Task: estimate the DFT-PBEsol result for Ca₂TiRuO₆ (calcium titanium ruthenium oxide) (I4/m, No. 87).
Answer: ΔE_f -2.56 eV per atom